[LDA] Ba2O6PbZr (P4/mmm) (remark: doubtful): hole effective mass (harmonic mean over directions) = 1.107 m_0
[SCAN] MgO2Sn (Amm2): hole effective mass (harmonic mean over directions) = 0.613 m_0
[PBEsol] Al2BaO6Zr (P4/mmm): hole effective mass (harmonic mean over directions) = 1.832 m_0
[LDA] ordered In0.25Ga0.5Al0.25Se (P3m1), (0001) biaxial strain, ε = -2%: hole effective mass (harmonic mean over directions) = 0.396 m_0
[PBEsol] GaInO3 (C2/m), at 8 gigapascals (remark: doubtful): hole effective mass (harmonic mean over directions) = 2.217 m_0
[r2SCAN] ordered LiCuSe0.5Te0.5 (P4mm) (remark: doubtful): hole effective mass (harmonic mean over directions) = 0.380 m_0
[PBE] H8N4RbSc (P4/n) (remark: doubtful): hole effective mass (harmonic mean over directions) = 5.715 m_0
[PBEsol] Ga3AlP4 (Cm), +2% biaxial strain in the (010) plane, other dimensions held: hole effective mass (harmonic mean over directions) = 0.231 m_0, strain energy per atom = 9.715 meV per atom, mean in-plane stress σ_∥ (positive = tensile) = 3.848 GPa
[PBE] ordered Sn0.5Ge0.25Si0.25O2 (Pmmm), (100) biaxial strain, ε = -1%: hole effective mass (harmonic mean over directions) = 1.623 m_0, strain energy per atom = 2.262 meV per atom, mean in-plane stress σ_∥ (positive = tensile) = -3.082 GPa
[LDA] Ga5InTe6, two-dimensional structure, ε_biax = +1.2% in plane: hole effective mass (harmonic mean over directions) = 0.407 m_0
[LDA] ScIn2AlN4 (P3m1): hole effective mass (harmonic mean over directions) = 0.589 m_0
[PBE] YScGaN3 (Pm): hole effective mass (harmonic mean over directions) = 0.586 m_0
[mBJ] AlAsO4 (P3221) (remark: doubtful): hole effective mass (harmonic mean over directions) = 5.138 m_0
[PBE] O5SnW (Pmn21), uniaxial strain ∥ [001]: +1.6%: hole effective mass (harmonic mean over directions) = 2.305 m_0, strain energy per atom = 1.375 meV per atom, uniaxial stress (tension positive) = 2.069 GPa
[PBE+D3(BJ)] HfSSe (R3m), +1% uniaxial strain along [1-100]: hole effective mass (harmonic mean over directions) = 0.340 m_0
[rev-vdW-DF2] GeO2Zn (Cm), in the SnGeO2 lattice: hole effective mass (harmonic mean over directions) = 1.418 m_0